Computed values

formula, space group, case, method, energy per unit area to pull the two half-crystals rigidly apart by 0.25 Å [J m⁻²], energy per unit area to pull the two half-crystals rigidly apart by 0.45 Å [J m⁻²], energy per unit area to pull the two half-crystals rigidly apart by 0.65 Å [J m⁻²], energy per unit area to pull the two half-crystals rigidly apart by 0.9 Å [J m⁻²], energy per unit area to pull the two half-crystals rigidly apart by 1.4 Å [J m⁻²], energy per unit area to pull the two half-crystals rigidly apart by 2.2 Å [J m⁻²]
Ir, Fm-3m, "cleavage through a sheet of Zr on Ir sites in the (111) plane, 3.91 Zr per nm² or 1 per 4 primitive cells of the plane, neutral cell, cut between atomic planes 2.22 Å apart", DFT-r2SCAN, 0.512, 1.272, 2.055, 2.908, 4.053, 4.805